Computed values

According to DD-PBE0 on HSE06 geometries, the (Au_Si–N_Si) defect complex in diamond cubic Si (#227) (charge 0, spin 1, about C3v symmetry, nucleus: Au with 3 Si at 2.41 Å, part of the defect and with the most spin) (remark: transition-metal guests' couplings missed their lab check; the ground state is unsure; the orbital term is left out, and may be large) has an isotropic ¹⁹⁷Au hyperfine coupling a of -40.0 MHz and an axial ¹⁹⁷Au hyperfine coupling b (A∥ = a + 2b) of -10.2 MHz.